DFT (r2SCAN) predicts that Pca2₁ ZrO2 with 3.12% Nb on cation sites and 1.56% N on anion sites (stress-free, one quasi-random Zr31NbO63N cell, single domain, axis 1 the long one and 3 along the polarization as counted from fluorite) (remark: not checked against measurements) has a piezoelectric coefficient e33 of -1.50 C m⁻², a piezoelectric coefficient e31 of -2.19 C m⁻², a piezoelectric coefficient e32 of -2.04 C m⁻², a piezoelectric coefficient e15 of -0.35 C m⁻² and a piezoelectric coefficient e24 of 0.79 C m⁻².
rev-vdW-DF2//r²SCAN+rVV10 predicts that the reaction H2 → H* + H* on bare Ru(0001) (1.01 nm² cell) (remark: r2SCAN+rVV10 missed its lab check on barriers) has an energy of the transition state with respect to the separated reactants of -0.48 eV.
DFT (r2SCAN) gives W at the Ge position in rutile GeO2 in P42/mnm, No. 136 (charge +2) an average Bader charge of 6 O atoms 1.9 Å from the defect center of -1.20 e, an average Bader charge of 2 Ge atoms 3.0 Å from the defect center of 2.59 e, an average Bader charge of 4 O atoms 3.3 Å from the defect center of -1.29 e and an average Bader charge of 3 O atoms 3.4 Å from the defect center of -1.28 e.
optB88-vdW//r²SCAN+rVV10 gives an inhibitor layer of butanethiol (bound by BuSH + OH* → C4H9S* + H2O) on Cu2O(100) with 5.6×10¹⁴ cm⁻² bridging OH (copper native oxide model) (1.43 nm² cell) (remark: r2SCAN+rVV10 missed its lab check on layers' densities and losses) a ΔE_rxn per added molecule, 4.2 → 4.9 nm⁻² of -1.35 eV and a ΔE_rxn per added molecule, 4.9 → 5.6 nm⁻² of -1.46 eV.
r²SCAN+rVV10 predicts that a surface Mo atom (bonded to H and 10 Mo, and to 2 C of the adsorbate; 0.1 Å above the adsorbate-free surface's top heavy atom) beside intact adsorbed butanal on bare Mo(110) (coverage 0.89 per nm²) has a Mo-H bond distance of 2.04 Å, a minimum Mo–Mo bond length of 2.71 Å, a longest Mo-Mo bond distance of 3.20 Å, a shortest Mo–C bond length to the adsorbate of 2.35 Å and a longest Mo–C(ads) bond length of 2.58 Å.
ωB97M-V/SMD//B3LYP-D4 predicts that the aqueous oxidation of the Si-H bond of Si-H at a corner of a ten-atom cage cut from silicon and capped with H, as on a (111) face (a cluster model of silicon) by peracetic acid (3 further explicit waters, etchant at 1 mol/L, one-step oxidation) (remark: this method missed its lab check) has a ΔE_elec of the reactant complex vs. separated reactants of -32.9 kJ/mol and a ΔE_elec of the product complex vs. separated reactants of -443.5 kJ/mol.
DFT (r2SCAN) gives wurtzite GaN with Lu on 16.7% of the cation sites ((0001) film at +2% biaxial strain, one quasi-random Ga40Lu8N48 cell) (remark: not checked against measurements) a static dielectric constant in the c-plane, strain-clamped of 10.73 and a static dielectric tensor component ε33 at fixed strain of 12.52.
harmonic transition-state theory on optB88-vdW//rev-vdW-DF2 gives the reaction SiClN(C(CH3)(NCH3))(CH3)* → Me-amd* + SiCl* on Sc/Si-terminated ScSi(010) (axes c < a < b) (Me-amd: N,N'-dimethylacetamidinate) (remark: the same calculation in rev-vdW-DF2 missed its lab check on barriers; the program warned about an electronic state; a bond is so stretched that an adsorbate may be little more than its pieces; the barrier may be far too high, as the path may not begin at the reactant's lowest pose; no saddle was found on the path; further bonds break past the saddle) a common logarithm of the rate constant of the back reaction in s⁻¹ per site, at 300 °C and unit coverages of -3.6.
PBE0-D3(BJ)//ωB97X-D3(BJ) predicts that the gas-phase ion-pair formation e⁻ + GeMe2F → GeMeF⁺ + CH3⁻ + e⁻ (remark: not checked against measurements) has an Eth (thermochemical, 0 K) of 10.70 eV.
transition-state theory on rev-vdW-DF2//r²SCAN+rVV10 predicts that the reaction [C4H9S]* + MoCl5 → Cl* + [C4H9S]MoCl4 at a full inhibitor layer of butanethiol (bound by BuSH + OH* → C4H9S* + H2O; 3.3 per nm²) on amorphous HfO2 surface bearing 6.7 OH groups per nm² (1.19 nm² cell, gas at 10 Pa) (remark: not checked against measurements; an unconfirmed saddle; in the adsorbed product the ligand only bridges to the surface; one patch of a glass that a learned potential made; the separated products may be too high; with estimated vibrations) has a log10 of the net turnover frequency in s⁻¹ at 250 °C, neglecting competing reactions of 4.1, a log10 of the net turnover frequency in s⁻¹ at 400 °C, neglecting competing reactions of 4.0 and a log10 of the net turnover frequency in s⁻¹ at 550 °C, neglecting competing reactions of 3.5.
HSE06 on r²SCAN geometries predicts that an O atom (bonded to 2 Ga and 1 Zn; 1.57 Å from the defect) at interstitial H (charge -1; as a hydroxyl; nearest metals Ga at 2.3 Å, Ga at 2.6 Å, In at 2.9 Å, Ga at 2.9 Å and Zn at 3.0 Å) in amorphous InGaZnO4 (cooled at 270 K/ps) (remark: such values missed their lab check; a learned potential made the glass; metals trap two of the electrons, and in HSE06 such forms are almost never as stable as charge +1; includes a lasting rearrangement of the glass) has a ¹⁷O quadrupolar coupling constant C_Q of -2.49 MHz.
ωB97X-D3(BJ) predicts that the association complex formed by Ta(CH3)3Cl2 and BH3 in the gas phase before they exchange ligands to yield TaH(CH3)3Cl and BH2Cl (singlet) has a Ta–Cl distance (bond broken in the reaction) of 2.36 Å, a Mayer bond order of the reaction's scissile Ta–Cl bond of 1.13, a B–H distance (bond broken in the reaction) of 1.27 Å, a Mayer bond order of the reaction's scissile B–H bond of 0.61, a Ta–H distance (bond formed in the reaction) of 1.96 Å and a bond order (Mayer) of the Ta–H bond formed on going from reactants to products of 0.36.
B2GP-PLYP-D3(BJ)//ωB97X-D3(BJ) gives the gas-phase ion-pair formation e⁻ + InMe(nPr) → In(nPr)⁺ + CH3⁻ + e⁻ (remark: not checked against measurements) an Eth (thermochemical, 0 K) of 7.91 eV.
HSE06 ΔSCF on r²SCAN geometries predicts that an In atom (with a share of the trapped electrons; neighbours O at 2.09, 2.13, 2.22 and 2.39 Å; nearest metal Zn at 2.88 Å; 4.98 Å from the defect) at interstitial H (charge -1; as a hydroxyl; nearest metals Zn at 2.2 Å, Zn at 2.4 Å, In at 2.6 Å, In at 2.6 Å and In at 2.7 Å) in amorphous In-Zn mixed oxide with a molar In-to-Zn ratio of 1:1 (remark: not checked against measurements; a learned potential made the glass; metals trap two of the electrons, and in HSE06 such forms are almost never as stable as charge +1; includes a lasting rearrangement of the glass; without the cell's charged background, about 0.2 eV higher per unit of positive charge) has a XPS chemical shift ΔEb of the In 3d level relative to its mean in the defect-free film of -0.29 eV.
LAK on r²SCAN geometries gives a Zn atom (neighbours O at 1.90, 2.01 and 2.03 Å; H at 1.57 Å; nearest metal Zn at 2.79 Å; 1.57 Å from the defect) at an O vacancy holding one H (charge -1; as H on metal; the missing O was bonded to 1 In, 1 Ga and 2 Zn; nearest metals Ga at 1.5 Å, In at 1.9 Å, Zn at 2.2 Å, In at 3.0 Å and In at 3.6 Å) in amorphous indium gallium zinc oxide with an atomic ratio of In:Ga:Zn = 2:1:2 (remark: such values missed their lab check; a learned potential made the glass; metals trap two of the electrons, and in HSE06 such forms are almost never as stable as charge +1) a ⁶⁷Zn NMR quadrupolar coupling parameter C_Q of 30.0 MHz and an EFG asymmetry parameter η of 0.14.
DFT (r2SCAN) predicts that the 54 Zn atoms in amorphous In-Zn mixed oxide with a molar In-to-Zn ratio of 1:3 (defect-free, quenched sample 4) (remark: not checked against measurements; a learned potential made the glass) has a site-averaged Zn 1s binding energy shift ΔEB neglecting final-state effects for the 45 atoms with a first coordination shell of 4 O, relative to the overall Zn average of 0.02 eV and a site-averaged Zn 1s binding energy shift ΔEB neglecting final-state effects for the 8 atoms with a first coordination shell of 5 O, relative to the overall Zn average of -0.24 eV.
HISS predicts that As on Ga's site in zinc-blende GaAs in F-43m (net spin 0 μB at charge +2 and 1 μB at charge +1) (remark: such barriers missed their lab check, and real ones can be far lower) has a Marcus barrier height for electron trapping at the defect with charge +2 of 1.00 eV, a classical activation energy for hole capture at charge +1, from the CC diagram of 0.44 eV and a Marcus barrier for valence-band hole capture by the +1 charge state of 0.35 eV.
ωB97M-V//PBE0-D3(BJ) gives the gas-phase reaction cyclo[C(C(CH2)(CH3))CHCHC(CH3)CHCH] → cyclo[C(C(CH2)(CH3))CHCHC(CH2)CHCH] + H (remark: not checked against measurements) a ΔH_rxn at 298 K of 373.5 kJ/mol.
PBE0-D3(BJ)//ωB97X-D3(BJ) predicts that the gas-phase ion-pair dissociation e⁻ + CH2FBr → CHFBr⁺ + H⁻ + e⁻ (remark: not checked against measurements) has an Eth (thermochemical, 0 K) of 11.84 eV.
DFT (r2SCAN) predicts that an O atom (bonded to 3 Ga at 1.82 to 1.96 Å) in amorphous In-Ga mixed oxide with a molar In-to-Ga ratio of 1:2 (defect-free, quenched sample 2) (remark: such values missed their lab check; a learned potential made the glass) has a ¹⁷O quadrupolar coupling constant C_Q of 6.26 MHz and an EFG asymmetry parameter η of 0.05.
scalar-relativistic LDA predicts that an isolated neutral H–Hf atom pair (lowest electronic state found, relative to the separate atoms) (remark: not checked against measurements; lacks spin-orbit coupling, which matters here) has a pair potential V(r) at r = 0.45 Å of 170.9 eV, a pair potential V(r) at r = 0.5 Å of 125.8 eV, a pair potential V(r) at r = 0.6 Å of 70.64 eV, a pair potential V(r) at r = 0.7 Å of 41.04 eV, a pair potential V(r) at r = 0.8 Å of 24.33 eV and a pair potential V(r) at r = 0.9 Å of 14.34 eV.
rev-vdW-DF2//r²SCAN+rVV10 gives the etch step Cl2(g) → Cl (on 1 Ga and 1 N) + Cl (on 1 Ga) (Cl2 breaking its Cl-Cl bond) on unpassivated GaN(10-10) surface (0.99 nm² cell) (remark: not checked against measurements) a reactant adsorption energy before reaction (negative means binding) of -0.83 eV and a reaction energy relative to the separated reactants of -2.16 eV.
optB88-vdW//rev-vdW-DF2 gives the (10-10) surface of Pd2Si in P-62m (outer planes as cut: Si/Pd/Pd/Si at depths of 0.0/0.3/1.5/1.9 Å) (remark: not checked against measurements) a surface energy per unit area (at mid-range chemical potentials) of 1.96 J/m2.
PBE0-D3(BJ) on r²SCAN+rVV10 geometries predicts that one H2O molecule in a-SiOₓ (x = 1.5, Si44O66 model) (remark: not checked against measurements; the glass is a bond-switching model) has a median percolation barrier for permeation through 5 glass cells, each measured from the free gas of 0.32 eV and a median Ea for diffusion (highest transition state on the easiest route through the glass vs. the most stable site, n = 5 cells) of 0.91 eV.
r²SCAN-D4//ωB97X-D3(BJ) gives the gas-phase ligand exchange Ir(acac)(CO)2 + AlCl3 → IrCl(CO)2 + Al(acac)Cl2 (acac: acetylacetonate) (remark: not checked against measurements) a relative enthalpy ΔH of the singlet TS in step 1 of 2 at 298 K (separated reactants as zero) of -80.0 kJ/mol.
rev-vdW-DF2//r²SCAN+rVV10 gives the removal of one surface atom as CuCl(g) on Cl-adsorbed Cu(100) (θ = 7.9 Cl/nm², initially adsorbate-free surface) (1.01 nm² cell) (remark: not checked against measurements; an upper bound) a lowest removal energy found among the sites, with any ligands supplied by the surface of 3.42 eV.
rev-vdW-DF2//r²SCAN+rVV10 gives the reaction Cu* + 2 Cl* + CH3OH(g) → Cu vacancy + CuCl(OCH3)(g) + HCl(g) at a top Cu atom (originally bonded to 4 Cl) on CuCl2(001) (1.67 nm² cell) (remark: r2SCAN+rVV10 missed its lab check on which materials etch; a lower magnetic state may exist; its electronic state is in doubt) an energy change of the overall reaction per etched atom of 3.28 eV.
DFT-LDA predicts that cerium-doped ZrO2 in the polar Pca2_1 phase, Ce on 6.25% of cation sites ((001) film at +2% biaxial strain, one quasi-random Zr30Ce2O64 cell, single domain, axis 1 the long one and 3 along the polarization as counted from fluorite) (remark: not checked against measurements) has an effective d33 of a film clamped by its substrate, along the film normal of -7.38 pm/V.
r²SCAN (VASP) predicts that carbon replacing phosphorus at the intrinsic stacking fault on the (111) plane in GaP (gallium phosphide) in F-43m, No. 216 (charge -1) (remark: not checked against measurements; uncertain by about 0.005 eV from the potential step across the fault) has a dopant segregation energy at the site closest to the fault plane, taken from the side of the polar fault with the lower dopant energy, negative values meaning segregation is favored of 0.055 eV and a dopant segregation energy at the most favorable site near the fault, taken from the side of the polar fault with the lower dopant energy, negative values meaning segregation is favored of 0.003 eV.
rev-vdW-DF2//r²SCAN+rVV10 predicts that the reaction Mn(CO)* + 2 Cl* → Mn vacancy + MnCl2(CO)(g) at a top Mn atom (originally bonded to 5 Cl) on MnCl2(10-14) (1.58 nm² cell) (remark: not checked against measurements) has a desorption energy of the etching product of 2.31 eV.
DFT (r2SCAN) predicts that an In atom (bonded to 5 O; 3.70 Å from the defect) at interstitial H (charge +1; as a hydroxyl; nearest metals Zn at 2.3 Å, Zn at 2.6 Å, Zn at 2.7 Å, In at 2.8 Å and In at 2.8 Å) in amorphous In-Ga-Zn oxide (In:Ga:Zn = 4:2:3) (remark: not checked against measurements; a learned potential made the glass; without the cell's charged background, about 0.2 eV higher per unit of positive charge; with the core hole its sign may differ) has a ΔEB(In 1s, initial state) with respect to the pristine-film In average of 0.23 eV and an In 1s binding energy shift without final-state effects, relative to the same atom in the absence of the defect of 0.01 eV.
HSE06 on r²SCAN geometries predicts that an O atom (bonded to 4 In; 3.09 Å from the defect) at an O vacancy (charge 0; the missing O was bonded to 3 In and 1 Zn; nearest metals In at 1.8 Å, Zn at 2.4 Å, In at 2.6 Å, In at 2.7 Å and In at 3.0 Å) in amorphous In-Zn mixed oxide with a molar In-to-Zn ratio of 5:1 (remark: such values missed their lab check; a learned potential made the glass; it may ionize in a larger cell) has a ¹⁷O quadrupolar coupling constant C_Q of 2.69 MHz.